First-principles data

Formula & Space group & Method & Magnetic moment [Bohr magnetons per atom] \\
\hline
Na(BF₄)₂ & #12 & r²SCAN+rVV10 & 0.09 \\